Calculated properties

cubic ZnReTaY (No. 216); MACE-MPA-0 (machine-learned potential) (remark: without LO-TO splitting); highest-frequency Γ mode without LO–TO splitting: 185 cm-1
tetragonal Al5CuMoW (No. 123), +1.5% biaxial strain in the (110) plane; SevenNet-l3i5 (machine-learned potential); ΔE vs. the undeformed cell: 5.487 meV per atom; half-trace of the in-plane stress tensor (compression negative): 3.863 GPa
HfNb2Mo3N6 (P3m1), -1.5% uniaxial strain along [1-100]; PET-MAD-S 1.6 (machine-learned potential); volume: 10.5 Å³/atom
trigonal LuYO3 (No. 156), -1% biaxial strain in the (0001) plane; SCAN (remark: doubtful); conduction-band effective mass: 0.52 m_0
WSSe, sheet, +1.6% biaxial strain in its plane; GGA-PBE; reciprocal of the direction-averaged inverse hole effective mass: 2.249 m_0; ΔE vs. the undeformed cell: 6.833 meV per atom; avg. in-plane σ2D (tension > 0): 2.386 N/m
SnSi9C2 (Cm); LDA; density of electronic states g(E) within roughly 0.4 eV on either side of the Fermi level: 0.124 states/eV per atom
CoNiAl3 (R3m), -2% biaxial strain in the (0001) plane; GGA-PBEsol; volume: 13.0 Å³/atom
trigonal SnSi3 (No. 156), on the lattice of GeSi3; GGA-PBEsol; density of electronic states g(E) within roughly 0.2 eV on either side of the Fermi level: 0.128 states/eV per atom
TiS2, free-standing 2D crystal; r²SCAN; valence band maximum below the vacuum level: 6.07 eV
orthorhombic MoWO4 (No. 65); RPBE (remark: doubtful: it includes the strain energy of another functional's geometry); formation energy: -1.69 eV/atom
hexagonal GaScO3 (No. 194); LDA (remark: doubtful: it includes the strain energy of another functional's geometry); structural energy difference relative to the R3c form: -15.49 meV per atom
hexagonal Pd6Si2Ge (No. 174); MS2; density of electronic states g(E) within roughly 0.2 eV on either side of the Fermi level: 0.203 states/eV per atom
trigonal CdZn2Mg3S3Se3 (No. 157), -1.2% uniaxial strain along [0001]; GGA-PBEsol; lowest zone-center optical phonon frequency (negative if imaginary): 60.41 cm-1; mean electronic dielectric constant ε∞: 5.590; mean long-wavelength refractive index: 2.364
V2O5, free-standing 2D crystal, +1.5% uniaxial strain along a shortest lattice vector; HSE; electron affinity: 6.26 eV
tetragonal Pb2Cu2Th (No. 129), on the lattice of ThCu2Sn2; optB88-vdW; calculated VBM–CBM gap: 0.00 eV
MoNi (P4/mmm), +1.6% biaxial strain in the (001) plane, other dimensions held; LDA; density of electronic states g(E) within roughly 0.2 eV on either side of the Fermi level: 1.088 states/eV per atom; Fermi velocity averaged over the Fermi surface: 3.823 10⁵ m/s; ΔE vs. the undeformed cell: 12.04 meV per atom; half-trace of the in-plane stress tensor (compression negative): 9.422 GPa
hexagonal AlLiPI (No. 186), -2% biaxial strain in the (0001) plane; GGA-PBEsol (remark: doubtful); density of electronic states g(E) within roughly 0.2 eV on either side of the Fermi level: 0.158 states/eV per atom
C15 Ni2Hf (No. 227); r²SCAN; density of electronic states g(E) within roughly 0.2 eV on either side of the Fermi level: 0.561 states/eV per atom; polycrystalline shear modulus in the Voigt-Reuss-Hill approximation: 94.27 GPa; polycrystalline Young's modulus (Hill): 243.4 GPa; elastic stiffness constant C11: 308.0 GPa; elastic stiffness constant C12: 137.5 GPa; elastic stiffness constant C44: 100.8 GPa
Na3PO4 (I-42m), on the lattice of Na3VO4; r²SCAN; conduction-band effective mass: 0.51 m_0
rhombohedral AlCu (No. 166); GGA-PBE; calculated density: 5.361 g/cm³; mean distance to the closest neighbouring atom: 2.566 Å; unit-cell edge length a: 2.789 Å; unit-cell edge length c: 24.97 Å; mean bond length between the Cu site and its 12 nearest neighbours: 2.679 Å [measured: AlCu (body-centered orthorhombic): density = 5.13 g/cm³]
monoclinic PdPtMnFe9 (No. 6); GGA-PBEsol; formation energy: 0.07 eV/atom
InGa2As3 (P3m1), +1.6% biaxial strain in the (10-10) plane; PBE0 (remark: doubtful: the step to a band edge, which was taken from another method's bands, may not hold here); calculated VBM–CBM gap: 0.92 eV
orthorhombic Al4PAs3 (No. 25); HSE06@PBE; calculated VBM–CBM gap: 1.97 eV
orthorhombic TiBaO3, -1.5% biaxial strain in the (010) plane; rigid-ion Morse (force field) (remark: doubtful); ΔE vs. the undeformed cell: 6.375 meV per atom; half-trace of the in-plane stress tensor (compression negative): -5.450 GPa